anatase cell of 16 TiO2 units with Sc occupying 3 of the Ti sites and 1 of the interstitial sites, most stable configuration found, fully relaxed cell, P1 symmetry, ideal anatase axes with a ≤ b | r2SCAN+rVV10 (remark: this method missed its lab check; the cell is polar, so this may be a frozen ferroelectric's response) | polar soft-mode frequency ω_SM along a 65 cm⁻¹ | soft-mode frequency ω_s in the b direction 122 cm⁻¹ | frequency of the soft mode polarized along c 331 cm⁻¹ | ratio of the soft-mode dielectric strength to the ionic permittivity along a 0.21 | proportion of the ionic dielectric response along b arising from the soft phonon 0.21 | soft-mode share of the c-axis lattice permittivity 0.11
amorphous In2O3, O atom (neighbours In at 2.12 Å (which has 5 O), In at 2.15 Å (5 O), In at 2.15 Å (4 O), In at 2.52 Å (6 O); 2.73 Å from the defect) at an O vacancy (charge +1; the missing O was bonded to 3 In; nearest metals In at 1.9 Å, In at 2.0 Å, In at 2.9 Å, In at 3.6 Å and In at 3.7 Å) | LAK on r2SCAN geometries (remark: a learned potential made the glass; it may ionize in a larger cell; this form is never the stable one in HSE06) | s contribution to the local spin moment in the PAW sphere 0.007 electrons | p-orbital spin population in the atom's PAW sphere 0.044 electrons
individual ruthenium adatom on a two-monolayer pseudomorphic copper film on Ir(111) | transition-state theory on RPBE with r2SCAN+rVV10's prefactor (remark: not checked against measurements; the adatom is metastable, as it's lower once it enters or rearranges the surface; it's partly embedded in the top layer; the added element's arrangement is assumed) | surface-diffusion hop rate per path, lowest-barrier direction, 25 °C 1.9e+11 s⁻¹
NaTaO3 perovskite, (001)-oriented film under -1% biaxial strain, Pnma phase, pseudocubic axes with a ≤ b, single domain, constant strain, T = 0 K | DFT (PBEsol) (remark: the same calculation in r2SCAN+rVV10 missed its lab check; the soft mode is very sensitive to the pseudopotentials) | static relative permittivity ε_r (lowest principal value) 104 | second-largest eigenvalue of the total (electronic + ionic) dielectric tensor 116 | maximum principal static relative permittivity 280
dissociation of adsorbed CH3C(CH2)(CH3)N into adsorbed CH3C(CH2)CH3 and adsorbed N on the N-terminated (10-11) surface of ε-TaN | optB88-vdW//rev-vdW-DF2 (remark: not checked against measurements) | ΔE of reaction with adsorbates at infinite separation -0.35 eV
bare W(110), reaction CH3O3S* → CH3O2S* + O* at a full inhibitor layer of methanesulfonic acid (bound by MeSO3H → CH3SO3* + ½ H2; 6.1 per nm²), 1.48 nm² cell | transition-state theory on rev-vdW-DF2//r2SCAN+rVV10 (remark: r2SCAN+rVV10 missed its lab check on layers' densities and losses; the products may lie far above their lowest places) | base-10 logarithm of the reverse rate coefficient in s⁻¹ at 250 °C -7.0
Gd-doped wurtzite AlN with Gd on 8.33% of cation sites, (0001) film, biaxial strain ε = +2%, one quasi-random cation arrangement in an Al44Gd4N48 cell | r2SCAN+rVV10 | cell volume per cation 22.46 Å³ | axial ratio c/a 1.536 | average internal structural parameter u 0.3903 | mean in-plane stress (tensile positive) 7.7 GPa
amorphous In-Ga-Zn-O (In:Ga:Zn = 5:1:3), O atom (bonded to 1 In and 3 Zn; 3.24 Å from the defect) at an O vacancy holding one H (charge +1; as H on metal; the missing O was bonded to 1 Ga and 2 Zn; nearest metals Ga at 1.8 Å, Zn at 2.0 Å, Zn at 2.3 Å, Zn at 2.9 Å and Zn at 3.2 Å) | HSE06 on r2SCAN geometries (remark: such values missed their lab check; a learned potential made the glass; the sign means little, as η is near 1) | ¹⁷O quadrupole coupling constant (C_Q) -4.60 MHz